Computed values

PBE predicts that intermetallic TmNiAl4 in Cmcm has a lattice constant a of 4.040 Å, a lattice constant b of 15.24 Å and a lattice constant c of 6.627 Å.

LDA predicts that intermetallic CoNiIn in P3m1 has a density of states within about 0.2 eV of the Fermi level of 1.143 states/eV per atom, a spin polarisation near the Fermi level of -46.64 % and a largest spin moment on one atom of 0.971 μB.

PBE gives intermetallic MgScAgTl in F-43m a bulk modulus of 64 GPa.

PW91 gives rutile magnesium fluoride in P42/mnm a calculated smallest direct gap of 6.602 eV. Experimentally, it has an optical gap of 11.8 eV (single crystal).